Computed values

Task: estimate the r²SCAN result for the (100) surface of BaScPt2 (space group P21/m).
Answer: γ_surf 0.49 J m⁻²